We ran r2SCAN on rhombohedral Pt7 Sr2 in R-3m and found that its ratio of absorption cross-section to particle volume for a small sphere suspended in water at wavelengths of 400 to 700 nm is 17 μm²/μm³ and its ratio of absorption cross-section to particle volume for a small sphere suspended in water at wavelengths of 700 to 1350 nm is 4.2 μm²/μm³.

When monoclinic Pd3 Zn7 in C2/m is calculated with r2SCAN, the ratio of absorption cross-section to particle volume for a small sphere suspended in water at wavelengths of 400 to 700 nm is 27 μm²/μm³ and the ratio of absorption cross-section to particle volume for a small sphere suspended in water at wavelengths of 700 to 1350 nm is 1.9 μm²/μm³.

When hexagonal Ag1 As1 La1 in P63/mmc is calculated with r2SCAN, the ratio of absorption cross-section to particle volume for a small sphere suspended in water at wavelengths of 400 to 700 nm is 13 μm²/μm³ and the ratio of absorption cross-section to particle volume for a small sphere suspended in water at wavelengths of 700 to 1350 nm is 5.5 μm²/μm³.

When rhombohedral Ag1 Au1 Pd2 in R3m is calculated with r2SCAN, the ratio of absorption cross-section to particle volume for a small sphere suspended in water at wavelengths of 400 to 700 nm is 21 μm²/μm³ and the ratio of absorption cross-section to particle volume for a small sphere suspended in water at wavelengths of 700 to 1350 nm is 3.8 μm²/μm³.

We ran r2SCAN on tetragonal Au4 Ga1 Sn3 Sr2 in P-4m2 and found that its ratio of absorption cross-section to particle volume for a small sphere suspended in water at wavelengths of 400 to 700 nm is 23 μm²/μm³ and its ratio of absorption cross-section to particle volume for a small sphere suspended in water at wavelengths of 700 to 1350 nm is 5.8 μm²/μm³.

When Sc2RhSi2 in C2/m is calculated with r2SCAN, the ratio of absorption cross-section to particle volume for a small sphere suspended in water at wavelengths of 400 to 700 nm is 15 μm²/μm³ and the ratio of absorption cross-section to particle volume for a small sphere suspended in water at wavelengths of 700 to 1350 nm is 5.9 μm²/μm³.

When orthorhombic Pd2 V1 in Immm is calculated with r2SCAN, the ratio of absorption cross-section to particle volume for a small sphere suspended in water at wavelengths of 400 to 700 nm is 9.4 μm²/μm³ and the ratio of absorption cross-section to particle volume for a small sphere suspended in water at wavelengths of 700 to 1350 nm is 3.6 μm²/μm³.

We ran r2SCAN on Ba2MgIr4Si4 in Cmcm and found that its ratio of absorption cross-section to particle volume for a small sphere suspended in water at wavelengths of 400 to 700 nm is 16 μm²/μm³ and its ratio of absorption cross-section to particle volume for a small sphere suspended in water at wavelengths of 700 to 1350 nm is 7.2 μm²/μm³.

When orthorhombic Ag8 In3 Sr3 in Immm is calculated with r2SCAN, the ratio of absorption cross-section to particle volume for a small sphere suspended in water at wavelengths of 400 to 700 nm is 25 μm²/μm³ and the ratio of absorption cross-section to particle volume for a small sphere suspended in water at wavelengths of 700 to 1350 nm is 3.2 μm²/μm³.

We ran r2SCAN on Ni12AlSb3 in P4/mmm and found that its ratio of absorption cross-section to particle volume for a small sphere suspended in water at wavelengths of 400 to 700 nm is 20 μm²/μm³ and its ratio of absorption cross-section to particle volume for a small sphere suspended in water at wavelengths of 700 to 1350 nm is 3.1 μm²/μm³.

When orthorhombic Ga10 La3 Ni1 in Pmmm is calculated with r2SCAN, the ratio of absorption cross-section to particle volume for a small sphere suspended in water at wavelengths of 400 to 700 nm is 12 μm²/μm³ and the ratio of absorption cross-section to particle volume for a small sphere suspended in water at wavelengths of 700 to 1350 nm is 4.3 μm²/μm³.

When tetragonal Ir3 Mg1 Sb4 Sr2 in P-4m2 is calculated with r2SCAN, the ratio of absorption cross-section to particle volume for a small sphere suspended in water at wavelengths of 400 to 700 nm is 23 μm²/μm³ and the ratio of absorption cross-section to particle volume for a small sphere suspended in water at wavelengths of 700 to 1350 nm is 9.0 μm²/μm³.

When hexagonal Cu1 Ga1 La1 in P-6m2 is calculated with r2SCAN, the ratio of absorption cross-section to particle volume for a small sphere suspended in water at wavelengths of 400 to 700 nm is 21 μm²/μm³ and the ratio of absorption cross-section to particle volume for a small sphere suspended in water at wavelengths of 700 to 1350 nm is 5.5 μm²/μm³.

When rhombohedral palladium diselenide in R-3m is calculated with r2SCAN+rVV10, the ratio of absorption cross-section to particle volume for a small sphere suspended in water at wavelengths of 400 to 700 nm is 14 μm²/μm³ and the ratio of absorption cross-section to particle volume for a small sphere suspended in water at wavelengths of 700 to 1350 nm is 3.8 μm²/μm³.

We ran r2SCAN on tetragonal Au1 Ca1 Y1 Zn1 in P4mm and found that its ratio of absorption cross-section to particle volume for a small sphere suspended in water at wavelengths of 400 to 700 nm is 30 μm²/μm³ and its ratio of absorption cross-section to particle volume for a small sphere suspended in water at wavelengths of 700 to 1350 nm is 5.6 μm²/μm³.

When tetragonal Ca1 Rh1 Sn5 in P4/mmm is calculated with r2SCAN, the ratio of absorption cross-section to particle volume for a small sphere suspended in water at wavelengths of 400 to 700 nm is 13 μm²/μm³ and the ratio of absorption cross-section to particle volume for a small sphere suspended in water at wavelengths of 700 to 1350 nm is 3.5 μm²/μm³.